Calculated properties

formula & functional & result \\
\hline
ScAlO3(100) (Pnma)/InP(110) (F-43m) & r²SCAN+rVV10 with HSE06 band edges & valence band offset ΔE_v (positive if lower in InP) -3.25 eV; conduction band offset ΔE_c (positive if lower in InP) 1.90 eV \\
MoTe2(0001) (P63/mmc)/Be2C(111) (Fm-3m) & r²SCAN+rVV10 with HSE06 band edges & valence band offset ΔE_v (positive if lower in Be2C) -0.625 eV; conduction band offset ΔE_c (positive if lower in Be2C) -1.33 eV \\
R-3m BaSiF6(11-20) on R-3m BaGeF6(11-20) & r²SCAN+rVV10 with HSE06 band edges & valence band offset ΔE_v (positive if lower in BaGeF6) 0.0454 eV; conduction band offset ΔE_c (positive if lower in BaGeF6) 1.81 eV \\
KZnF3(110) (Pm-3m)/BAs(110) (F-43m) & r²SCAN+rVV10 with HSE06 band edges & valence band offset ΔE_v (positive if lower in BAs) -4.72 eV; conduction band offset ΔE_c (positive if lower in BAs) -0.100 eV \\